## triclinic Al5O9Ti (space group P-1, no. 2), without spin polarization
r2SCAN results
atomic volume: 9 Å³ per atom

## tetragonal B2MoTi2 (space group P4/mbm, no. 127)
r2SCAN results
atomic volume: 11 Å³ per atom